At the DD-PBE0 on HSE06 geometries level, P on O's site in monoclinic HfO2 in P21/c (charge 0, spin 1/2, on the O site with 3 Hf at a mean 2.08 Å, about C1 symmetry, nucleus: Hf with 6 O at 2.06 to 2.28 Å and 1 P at 2.45 Å, 2.45 Å from the atom with the most spin) (remark: this charge is never the stable one) shows a spin-up minus spin-down electron count in the atom's Voronoi cell of 0.054 electrons. According to rev-vdW-DF2//r²SCAN+rVV10, the reaction H* + H* → H2(g) (recombinative desorption) at neighbouring atoms of two dimers in one row (Ge-H and Ge-H) on otherwise unpassivated Si(001)-(2×1) (2.36 nm² cell) (remark: r2SCAN+rVV10 missed its lab check on barriers; a state with two lone dangling bonds may have a lower, spin-polarized form) has an activation energy of 1.39 eV and a reverse activation energy from the adsorbed products of 0.78 eV. According to optB88-vdW//rev-vdW-DF2, the elementary step BH2OC(CH3)(CHC(CH3)(O))(ads) → acac(ads) + BH2(ads) on the Mo(111) surface (acac: acetylacetonate) (remark: not checked against measurements) has a reaction energy with each species adsorbed separately of -0.79 eV. At the r2SCAN meta-GGA level, a free-standing (0001) slab, 0.22 nm thick, of NbSi2 in P6_222, hexagonal (1 atomic layer, in a competing spin state with moments of up to 1.39 μB that sum to 1.35 μB) (remark: magnetic here, unlike the bulk, perhaps spuriously) shows an E − E_ref per 3-atom cell (ref. = spin state with local moments up to 1.24 μB and a summed moment of 1.2 μB) of 0.002 eV. At the transition-state theory on optB88-vdW//r²SCAN+rVV10 level, the reaction MoCl5 → MoCl4* + Cl* at a full inhibitor layer of 1,2,4-triazole (bound by triazole → C2H3N3*; 2.7 per nm²) on bare tungsten(110) (1.48 nm² cell, gas at 10 Pa) (remark: not checked against measurements; an unconfirmed saddle; the inhibitors move aside, over an unknown barrier; with estimated vibrations) shows a log10 of the rate constant of the reverse reaction in s⁻¹ at 400 °C of 10.7 and a log10 of the probability of reaction per gas-surface collision at 400 °C of 0.0. At the a mean-field microkinetic model on r²SCAN+rVV10//rev-vdW-DF2 (worse than guessing on published processes) level, thermal ALD of rhodium on Rh(111) with RhH(CO)4 as the precursor, followed by O3 and then H2 (doses: 10 Pa for 2 s then 100 Pa for 10 s then 100 Pa for 10 s, with 5 s purges) (remark: this model missed its lab check; the model has no sink for the precursor's carbon, so any that stays limits growth; the slab's lower magnetic state isn't used; self-limited growth) shows a net Rh growth per cycle at 100 °C of 4.2 atoms/nm². At the r²SCAN+rVV10//rev-vdW-DF2 level, Si-terminated IrSi(011) slab (axes b < a < c) carrying adsorbed SiCl3F (remark: the same calculation in rev-vdW-DF2 missed its lab check) shows an adsorption energy E_ads (negative = bound) of -0.51 eV and a ΔE_form (ref. HF(g), SiH4(g), HCl(g), H2(g)) of -4.37 eV. According to ωB97M-V//ωB97X-D3(BJ), gaseous CF3O (name: trifluoromethoxy radical) has an O(2p) character of the attached electron's orbital at the anion's equilibrium geometry of 77 %, a F(2p) character of the attached electron's orbital at the anion's equilibrium geometry of 18 % and an RMS orbital radius of the additional electron in the relaxed negative ion of 1.2 Å.